First-principles data

Task: estimate the r2SCAN meta-GGA result for ZnCd4S4Se in #1 (-1% uniaxial strain along [010]).
Answer: average volume per atom 24.7 A^3/atom

Q: What does r2SCAN meta-GGA give for In2Se3S2 in Cm (remark: doubtful)?
A: The me* is 0.26 m_0.

Q: What does DFT (PBEsol) give for K3TaSeTe3 in #8 (Cm order with 44% unlike pairs)?
A: The average volume per atom is 35.8 A^3/atom.

Q: What does DFT (PBEsol) give for Mg2Y3Sn in #164 (+2.4% biaxial strain in the (0001) plane, other dimensions held)?
A: The DOS within ~0.2 eV of EF is 0.760 states/eV per atom, the ΔE vs. the undeformed cell is 12.47 meV atom⁻¹ and the ⟨σ∥⟩ (tension positive) is 3.109 GPa.